Calculated properties

DFT (PBEsol) predicts that Ti13Ir4Pd15N6 in Pm-3m has an incompressibility of 233 GPa.